First-principles data

Within HSE06, Mn<sub>W</sub> (14-fold site) in TaW<sub>7</sub> [Pm-3, no. 200] (3.57% Mn-doped) is found to have an average DOS within approximately ±0.4 eV of the Fermi level of 0.422 states/eV per atom.
Within HSE06, La<sub>2</sub>Cu<sub>2</sub>Al<sub>3</sub>Ga<sub>3</sub> [C2, no. 5] is found to have a formation energy per atom of -0.61 eV/atom.
UAu<sub>2</sub>Al<sub>2</sub> [Cmme, no. 67] was studied in PBEsol (remark: not the ground state), where its cell length a equals 5.991 Å, its b equals 6.087 Å and its length of lattice vector c equals 10.47 Å.
Ag substituting for Ca in CaScAuSe3 [P21/m] (1 in 4) was studied in r2SCAN+SOC, where its substitutional energy equals 4.09 eV.
S<sub>N</sub> in Ca<sub>2</sub>PtAuN [P4/mmm, no. 123] (substitution level 1/8) was studied in r2SCAN, where its substitutional energy equals -0.33 eV.
Within PET-OMAD-S (machine-learned potential), a neutral Mo vacancy in Ta3W3Mo [Cm] (28-atom cell, from the pure elements) is found to have a formation energy of 3.79 eV.
A vanadium substitutional on titanium in 1T-titanium(IV) telluride (substitution level 1/9) was studied in rev-vdW-DF2, where its average DOS within approximately ±0.4 eV of the Fermi level equals 0.571 states/eV per atom, its spin polarisation in the vicinity of the Fermi level equals 11.25 %, its total magnetization of the cell equals 1.475 μ_B and its largest on-site spin moment equals 1.357 μ_B.
Within MACE-MPA-0 (machine-learned potential), La<sub>2</sub>PdNi<sub>3</sub>As<sub>4</sub> [P-4m2, no. 115] is found to have a volume of 17.9 Å³/atom.